First-principles data

Substitutional B on the Si site (B_Si) in Si2N2O (disilicon dinitride oxide) (Cmc2_1) (charge 0, spin 1/2, about C1 symmetry, nucleus: B with 1 O at 1.45 Å and 3 N at 1.56 to 1.70 Å, part of the defect, 1.7 Å from the atom with the most spin) was studied in DD-PBE0 on HSE06 geometries, where its ¹¹B Fermi contact term A_iso equals -11.9 MHz, its ¹¹B anisotropic hyperfine constant b (A∥ = a + 2b) equals 1.80 MHz, its e²qQ/h for ¹¹B equals 1.38 MHz and its spin density integrated over the atom's Voronoi cell equals -0.013 electrons. A B interstitial (B_i) in α-quartz silica (charge +2, spin 1/2, about C1 symmetry, nucleus: B with 3 O at 1.48 to 1.54 Å and 1 Si at 2.33 Å, part of the defect and with the most spin) was studied in PBEsol on HSE06 geometries (remark: this charge is never the stable one), where its ¹¹B Fermi contact term A_iso equals 618 MHz, its ¹¹B anisotropic hyperfine constant b (A∥ = a + 2b) equals 39.2 MHz, its e²qQ/h for ¹¹B equals -1.71 MHz and its spin density integrated over the atom's Voronoi cell equals 0.697 electrons. A B–B defect pair (B_C–B_Si) in 4H-silicon carbide (4H polytype, charge -1, spin 1/2, on the hexagonal site of Si and the quasi-cubic site of C, about Cs symmetry, nucleus: B with 3 Si at 1.93 to 1.94 Å and 1 B at 2.05 Å, part of the defect and with the most spin) was studied in PBEsol on HSE06 geometries, where its ¹¹B Fermi contact term A_iso equals 45.1 MHz, its ¹¹B anisotropic hyperfine constant b (A∥ = a + 2b) equals 21.1 MHz, its e²qQ/h for ¹¹B equals 2.14 MHz and its spin density integrated over the atom's Voronoi cell equals 0.318 electrons. Interstitial B in BN (F-43m) (charge 0, spin 1/2, about C2v symmetry, nucleus: B with 4 N at 1.52 to 1.57 Å, 3.55 Å from the atom with the most spin, mean of 4 alike) was studied in HSE06 (remark: in a test radical the isotropic part was over 25% off the all-electron value), where its ¹¹B Fermi contact term A_iso equals 4.44 MHz and its ¹¹B anisotropic hyperfine constant b (A∥ = a + 2b) equals 0.80 MHz. B on C's site next to a vacancy of C in C (Fd-3m) (charge -1, spin 1, about C3v symmetry, nucleus: B with 3 C at 1.57 Å, part of the defect, 2.58 Å from the atom with the most spin) was studied in DD-PBE0 on HSE06 geometries, where its ¹¹B Fermi contact term A_iso equals -11.0 MHz, its ¹¹B anisotropic hyperfine constant b (A∥ = a + 2b) equals -1.76 MHz, its e²qQ/h for ¹¹B equals 4.21 MHz and its spin density integrated over the atom's Voronoi cell equals -0.066 electrons. Within PBEsol on HSE06 geometries, a B–Pt defect pair (B_Si–Pt_Si) in Si (silicon) (charge 0, spin 1/2, about C3v symmetry, nucleus: B with 3 Si at 2.06 to 2.07 Å and 1 Pt at 2.16 Å, part of the defect and with the most spin) is found to have a ¹¹B Fermi contact term A_iso of 11.9 MHz, a ¹¹B anisotropic hyperfine constant b (A∥ = a + 2b) of 11.0 MHz, an e²qQ/h for ¹¹B of 0.06 MHz and a spin density integrated over the atom's Voronoi cell of 0.184 electrons. Substitutional B on the Si site (B_Si) in beta-silicon nitride (P6_3/m) (charge 0, spin 1/2, about Cs symmetry, nucleus: B with 4 N at 1.57 to 1.74 Å, part of the defect, 1.74 Å from the atom with the most spin) was studied in HSE06 (remark: in a test radical the isotropic part was over 25% off the all-electron value), where its ¹¹B Fermi contact term A_iso equals -13.3 MHz and its ¹¹B anisotropic hyperfine constant b (A∥ = a + 2b) equals 1.63 MHz.